- InGaZnO4 (space group P2/m), Li on Zn's site next to interstitial F, Ga and Zn ordered in rows, charge +1, spin 3/2, about C1 symmetry, nucleus: Zn with 4 O at 1.94 to 1.98 Å, 4.22 Å from the atom with the most spin: r2SCAN on HSE06 geometries quadrupole coupling eQVzz/h of ⁶⁷Zn -5.71 MHz, net spin on the atom (in its Voronoi cell) 0.018 electrons
- hexagonal GaN, Zn–Zn complex (Zn_Ga–Zn_Ga), charge -1, spin 1/2, about Cs symmetry, nucleus: Zn with 4 N at 1.99 to 2.06 Å, part of the defect, 2.06 Å from the atom with the most spin, mean of 2 alike: PBEsol on HSE06 geometries quadrupole coupling eQVzz/h of ⁶⁷Zn 18.1 MHz, net spin on the atom (in its Voronoi cell) 0.042 electrons
- wurtzite ZnO (space group P6₃mc), Zn-site Mn, charge 0, spin 5/2, about C3v symmetry, nucleus: Zn with 4 O at 1.97 to 1.98 Å, 3.23 Å from the atom with the most spin, mean of 9 alike: HSE quadrupole coupling eQVzz/h of ⁶⁷Zn 2.08 MHz, field-gradient asymmetry η 0.50, net spin on the atom (in its Voronoi cell) 0.004 electrons, net s spin on the atom (in its PAW sphere) 0.001 electrons, net p spin on the atom (in its PAW sphere) 0.001 electrons, net d spin on the atom (in its PAW sphere) 0.002 electrons
- beta-Ga2O3 (space group C2/m), Fe on Ga's site next to Zn on Ga's site, charge -1, spin 5/2, on the Ga site with 4 O at a mean 1.84 Å and the Ga site with 6 O at a mean 2.00 Å, about C1 symmetry, nucleus: Zn with 4 O at 1.92 to 1.96 Å, part of the defect, 3.27 Å from the atom with the most spin: HSE quadrupole coupling eQVzz/h of ⁶⁷Zn 8.53 MHz, field-gradient asymmetry η 0.47, net spin on the atom (in its Voronoi cell) 0.008 electrons, net s spin on the atom (in its PAW sphere) 0.001 electrons, net p spin on the atom (in its PAW sphere) 0.003 electrons, net d spin on the atom (in its PAW sphere) 0.004 electrons
- bixbyite Y₂O₃, Y-site Zn, charge -2, spin 1/2, on the Y site with 6 O at a mean 2.28 Å, about C1 symmetry, nucleus: Zn with 3 O at 2.00 to 2.07 Å, part of the defect and with the most spin: r2SCAN on HSE06 geometries (remark: this charge is never the stable one) quadrupole coupling eQVzz/h of ⁶⁷Zn 27.0 MHz, net spin on the atom (in its Voronoi cell) 0.338 electrons
- alpha-Al₂O₃ (space group R3̄c), C–Zn complex (C_Al–Zn_Al), charge +2, spin 1, about C1 symmetry, nucleus: Zn with 5 O at 1.92 to 2.12 Å, part of the defect, 1.96 Å from the atom with the most spin: HSE (remark: the sign means little, as η is near 1) quadrupole coupling eQVzz/h of ⁶⁷Zn -16.9 MHz, field-gradient asymmetry η 0.90